Simulation summary

With PET-MAD (a learned potential), we obtain for a (10-15) grain boundary in Ru with S at interstitial site 1 and a vacancy at the compressed site a segregation energy per point defect of -1.39 eV, a boundary energy γ of 1.41 J m-2 and a GB expansion eGB of 0.652 Å.
With r²SCAN (VASP, on a learned potential's structure, coarse mesh), we obtain for a Σ3(111) W GB with H inserted in cavity 1 a segregation energy per point defect of -0.995 eV and a boundary energy γ of 1.77 J m-2.